Calculated properties

rhombohedral Ge2InSbTe5 [R3m] | rev-vdW-DF2 | ΔH_f: -0.14 eV per atom
GaAs, -2.4% biaxial strain in the (001) plane, other dimensions held | Tersoff (force field) | lowest ω_opt(Γ) (< 0 if imaginary): 369.9 cm⁻¹
trigonal Mg2ZnO3 [P-3m1], -1.6% uniaxial strain along [0001] | r2SCAN+D4 | harmonic mean of the directional hole effective masses: 1.118 m_0 | strain energy: 2.393 meV atom⁻¹ | uniaxial stress (tension positive): -5.107 GPa
trigonal YLiOSe [P3m1] | GGA-PBE | incompressibility: 74 GPa
tetragonal Cu4GaVO8 [I-4m2] | GGA-PBEsol | net magnetic moment μ: 0.20 μB per atom
orthorhombic VWO5 [Pmn2_1], at 6 GPa | TPSS | DOS near E_F (about ±0.4 eV): 0.214 states/eV per atom | spin polarization P close to the Fermi level: 66.97 % | max. atomic spin moment m_s: 0.691 Bohr magnetons
tetragonal OsAl2 [I4/mmm], +0.8% biaxial strain in the (001) plane | HSE06+D3(BJ)+SOC | computed E_g^dir: 1.888 eV
MoSSe, isolated sheet, +2.4% biaxial strain in its plane | GGA-PBEsol | ionisation energy: 5.60 eV